Computed values

compound & case & theory & remark & result \\
\hline
a single Ti adatom at an A step (with a square microfacet) of Ni(111) & - & transition-state theory on r²SCAN+rVV10 with RPBE's prefactor & this method missed its lab check on barriers & hopping rate per path along the step edge, at its foot, at 25 °C 2.1e+08 s⁻¹; hopping rate per path along the step edge, at its foot, at 100 °C 1.5e+09 s⁻¹; hopping rate per path along the step edge, at its foot, at 250 °C 1.4e+10 s⁻¹; hopping rate per path along the step edge, at its foot, at 400 °C 4.9e+10 s⁻¹ \\
Mo–O bond-breaking reaction with two HF in aqueous etching of MoO$_{3}$, modeled by the MoO$_{2}$(OH)-OMoO$_{2}$OH cluster & 3 further explicit waters, etchant at 1 mol/L, its parts already together, a path on which the metal first binds the new group & LC-ωPBE-D3(BJ)/SMD//B3LYP-D4 & this method missed its lab check; the change with temperature is unreliable; the metal has fewer neighbors than in many solids, so may react far more easily than its film; the metal may hold too few waters; ωB97M-V's barriers on metals are below measured ones; forms with a further bridge, which can be much lower, were left out & log10 of the Eyring rate constant per bond (s⁻¹) at 80 °C and 1 M preassociated etchant 5.6 \\